Computed values

DFT (r2SCAN) gives an In atom (bonded to 6 O; 2.72 Å from the defect) at interstitial H (charge +1; as a hydroxyl; nearest metals Zn at 2.4 Å, In at 2.6 Å, In at 2.7 Å, Ga at 2.9 Å and In at 3.4 Å) in low-density amorphous InGaZnO4 (5.53 g/cm³) (remark: not checked against measurements; a learned potential made the glass; includes a lasting rearrangement of the glass; without the cell's charged background, about 0.2 eV higher per unit of positive charge; with the core hole its sign may differ) an initial-state In 1s binding-energy shift (relative to its element's mean in the defect-free film) of -0.23 eV and an initial-state In 1s binding-energy shift (relative to the same atom without the defect) of 0.14 eV. DFT (r2SCAN) gives an In atom (bonded to 5 O; 3.94 Å from the defect) at interstitial H (charge -1; as a hydroxyl; nearest metals In at 2.5 Å, In at 2.5 Å, In at 2.6 Å, In at 2.8 Å and In at 2.8 Å) in In2O3 (amorphous) (remark: not checked against measurements; a learned potential made the glass; it may ionize in a larger cell; metals trap two of the electrons, and in HSE06 such forms are almost never as stable as charge +1; includes a lasting rearrangement of the glass; without the cell's charged background, about 0.2 eV higher per unit of positive charge; with the core hole its sign may differ) an initial-state In 1s binding-energy shift (relative to its element's mean in the defect-free film) of 0.01 eV and an initial-state In 1s binding-energy shift (relative to the same atom without the defect) of 0.05 eV.